First-principles data

[DFT-HSE06] monoclinic HfO2 (P21/c), Ba on Hf's site next to N on O's site, charge +2, spin 1/2, on the O site with 3 Hf at a mean 2.08 Å, about C1 symmetry, nucleus: Ba with 9 O at 2.32 to 3.16 Å and 1 N at 2.85 Å, part of the defect, 2.85 Å from the atom with the most spin: quadrupole coupling eQVzz/h of ¹³⁷Ba = 169 MHz, field-gradient asymmetry η = 0.73, net spin on the atom (in its Voronoi cell) = 0.002 electrons, net p spin on the atom (in its PAW sphere) = 0.001 electrons